First-principles data

[LDA on PBEsol geometries] Al3Ru2 (I4/mmm), anti-site disordering, S = 0.50, where S = 1 is full order and S = 0 a random alloy, magnetic moments started ferromagnetic (remark: a cell changed shape, which a film might not allow; relaxed without spin): mean absolute value of the on-site magnetic moments mi = 0.00 μ_B, highest absolute value of the atom-resolved magnetic moments mi = 0.00 μ_B
[LDA on PBEsol geometries] CoSi (P213), randomly placed interstitial C atoms, 12.0 per 100 lattice sites, begun with parallel moments (remark: the interstitials may not be on their most stable site; the lattice partly rebuilt itself on relaxing; a cell changed shape, which a film might not allow; not fully relaxed): mean absolute value of the on-site magnetic moments mi = 0.00 μ_B, highest absolute value of the atom-resolved magnetic moments mi = 0.02 μ_B
[r2SCAN on PBEsol geometries] amorphous Co65Ta35, melt-quenched, begun with parallel moments (remark: from only two cells; some moments ended antiparallel, which may not be the lowest order; this functional tends to overestimate metals' moments; a learned potential made the glass): average atomic moment magnitude = 0.59 μ_B, maximum on-site moment magnitude = 1.73 μ_B